Computed values

transition-state theory on PBEsol with r2SCAN+rVV10's prefactor gives a H adatom on Pt(111) (remark: the same calculation in r2SCAN+rVV10 missed its lab check on barriers; only a scale, as the barrier is under 3 kT) a rate per path of hopping in the easiest direction (100 °C) of 1e+12 s⁻¹, a rate per path of hopping in the easiest direction (250 °C) of 2.1e+12 s⁻¹ and a rate per path of hopping in the easiest direction (400 °C) of 3.2e+12 s⁻¹.

transition-state theory on PBEsol gives an individual molybdenum adatom on a two-monolayer pseudomorphic gold film on Ru(0001) (remark: not checked against measurements; the added element's arrangement is assumed; the prefactor is assumed, and may be tenfold off) a rate per path of hopping in the easiest direction (25 °C) of 2.2e+06 s⁻¹, a rate per path of hopping in the easiest direction (100 °C) of 5.4e+07 s⁻¹, a rate per path of hopping in the easiest direction (250 °C) of 2.3e+09 s⁻¹ and a rate per path of hopping in the easiest direction (400 °C) of 1.9e+10 s⁻¹.

transition-state theory on r2SCAN+rVV10 gives an individual copper adatom on a two-monolayer pseudomorphic niobium film on W(110) (remark: not checked against measurements; the added element's arrangement is assumed) a rate per path of hopping in the easiest direction (25 °C) of 5.2e+07 s⁻¹, a rate per path of hopping in the easiest direction (100 °C) of 3.9e+08 s⁻¹, a rate per path of hopping in the easiest direction (250 °C) of 3.9e+09 s⁻¹ and a rate per path of hopping in the easiest direction (400 °C) of 1.4e+10 s⁻¹.

transition-state theory on r2SCAN+rVV10 with PBEsol's prefactor gives a single Mo adatom on Rh(111) (remark: this method missed its lab check on barriers; the slab's magnetism may be an artefact) a rate per path of hopping in the easiest direction (25 °C) of 150000 s⁻¹, a rate per path of hopping in the easiest direction (100 °C) of 4.4e+06 s⁻¹, a rate per path of hopping in the easiest direction (250 °C) of 2.2e+08 s⁻¹ and a rate per path of hopping in the easiest direction (400 °C) of 1.9e+09 s⁻¹.

transition-state theory on r2SCAN+rVV10 with RPBE's prefactor predicts that a single Ir adatom on fcc Co(111) (remark: this method missed its lab check on barriers; only a scale, as the barrier is under 3 kT) has a rate per path of hopping in the easiest direction (25 °C) of 7.2e+11 s⁻¹, a rate per path of hopping in the easiest direction (100 °C) of 8.7e+11 s⁻¹, a rate per path of hopping in the easiest direction (250 °C) of 1.1e+12 s⁻¹ and a rate per path of hopping in the easiest direction (400 °C) of 1.2e+12 s⁻¹.

transition-state theory on PBEsol with r2SCAN+rVV10's prefactor gives a single adsorbed platinum atom on (100)-oriented copper strained 1.5% in biaxial tension (remark: not checked against measurements) a rate per path of hopping in the easiest direction (25 °C) of 2.1e-06 s⁻¹, a rate per path of hopping in the easiest direction (100 °C) of 0.0089 s⁻¹, a rate per path of hopping in the easiest direction (250 °C) of 130 s⁻¹ and a rate per path of hopping in the easiest direction (400 °C) of 25000 s⁻¹.

transition-state theory on RPBE with r2SCAN+rVV10's prefactor predicts that an isolated Ru adatom on Mo(110) whose top layer contains Ag at a fraction of 1/4 (remark: not checked against measurements; the adatom is metastable, as it's lower once it enters or rearranges the surface; the added element's arrangement is assumed) has a rate per path of hopping in the easiest direction (25 °C) of 1.1e-16 s⁻¹, a rate per path of hopping in the easiest direction (100 °C) of 5.8e-11 s⁻¹, a rate per path of hopping in the easiest direction (250 °C) of 0.00020 s⁻¹ and a rate per path of hopping in the easiest direction (400 °C) of 0.82 s⁻¹.

transition-state theory on PBEsol with r2SCAN+rVV10's prefactor gives an isolated Rh adatom on the bare GaN(10-10) surface (remark: the same calculation in r2SCAN+rVV10 missed its lab check on barriers) a rate per path of hopping in the easiest direction (25 °C) of 980000 s⁻¹, a rate per path of hopping in the easiest direction (100 °C) of 1.8e+07 s⁻¹, a rate per path of hopping in the easiest direction (250 °C) of 4.9e+08 s⁻¹ and a rate per path of hopping in the easiest direction (400 °C) of 3e+09 s⁻¹.

transition-state theory on r2SCAN+rVV10 with rev-vdW-DF2's prefactor predicts that a single Al adatom on bare cubic TaN(100), distorted (remark: this method missed its lab check on barriers; the slab's magnetism may be an artefact; a soft, vacancy-free slab, unlike the real crystal) has a rate per path of hopping in the easiest direction (25 °C) of 0.085 s⁻¹, a rate per path of hopping in the easiest direction (100 °C) of 47 s⁻¹, a rate per path of hopping in the easiest direction (250 °C) of 62000 s⁻¹ and a rate per path of hopping in the easiest direction (400 °C) of 3.4e+06 s⁻¹.

transition-state theory on r2SCAN+rVV10 predicts that a single C adatom on Ta(110) (remark: this method missed its lab check on barriers; the saddle lies beneath the surface) has a rate per path of hopping in the easiest direction (25 °C) of 3.4e-16 s⁻¹, a rate per path of hopping in the easiest direction (100 °C) of 1.8e-10 s⁻¹, a rate per path of hopping in the easiest direction (250 °C) of 0.00064 s⁻¹ and a rate per path of hopping in the easiest direction (400 °C) of 2.7 s⁻¹.

transition-state theory on r2SCAN+rVV10 gives a single Cu adatom on TiN(111) with 1 ML of O occupying the sites of the next N layer (remark: this method missed its lab check on barriers; an idealized termination) a rate per path of hopping in the easiest direction (25 °C) of 6.8e+09 s⁻¹, a rate per path of hopping in the easiest direction (100 °C) of 2.2e+10 s⁻¹ and a rate per path of hopping in the easiest direction (250 °C) of 8.1e+10 s⁻¹.

transition-state theory on r2SCAN+rVV10 gives a single W adatom on monolayer WS2 (remark: this method missed its lab check on barriers; the adatom is metastable, as it's lower once it enters or rearranges the surface) a rate per path of hopping in the easiest direction (25 °C) of 5.3e+06 s⁻¹, a rate per path of hopping in the easiest direction (100 °C) of 8.6e+07 s⁻¹, a rate per path of hopping in the easiest direction (250 °C) of 2e+09 s⁻¹ and a rate per path of hopping in the easiest direction (400 °C) of 1.2e+10 s⁻¹.

transition-state theory on PBEsol with r2SCAN+rVV10's prefactor gives one Mn atom adsorbed on Si(111) with each topmost Si atom capped by a single H (remark: the same calculation in r2SCAN+rVV10 missed its lab check on barriers; the adatom is metastable, as it's lower once it enters or rearranges the surface) a rate per path of hopping in the easiest direction (25 °C) of 5.8e+06 s⁻¹, a rate per path of hopping in the easiest direction (100 °C) of 8.8e+07 s⁻¹, a rate per path of hopping in the easiest direction (250 °C) of 2e+09 s⁻¹ and a rate per path of hopping in the easiest direction (400 °C) of 1.1e+10 s⁻¹.

transition-state theory on rev-vdW-DF2 with r2SCAN+rVV10's prefactor predicts that a single Ru adatom on monolayer h-BN (remark: the same calculation in r2SCAN+rVV10 missed its lab check on barriers) has a rate per path of hopping in the easiest direction (25 °C) of 4.3e+06 s⁻¹, a rate per path of hopping in the easiest direction (100 °C) of 6.5e+07 s⁻¹, a rate per path of hopping in the easiest direction (250 °C) of 1.4e+09 s⁻¹ and a rate per path of hopping in the easiest direction (400 °C) of 8e+09 s⁻¹.

transition-state theory on RPBE with r2SCAN+rVV10's prefactor predicts that an Au adatom on Ag(111) (remark: the same calculation in r2SCAN+rVV10 missed its lab check on barriers) has a rate per path of hopping in the easiest direction (25 °C) of 5.7e+10 s⁻¹.

transition-state theory on r2SCAN+rVV10 predicts that a single Bi adatom on Ir(111) (remark: this method missed its lab check on barriers) has a rate per path of hopping in the easiest direction (25 °C) of 4.8e+07 s⁻¹, a rate per path of hopping in the easiest direction (100 °C) of 3.9e+08 s⁻¹, a rate per path of hopping in the easiest direction (250 °C) of 4.2e+09 s⁻¹ and a rate per path of hopping in the easiest direction (400 °C) of 1.5e+10 s⁻¹.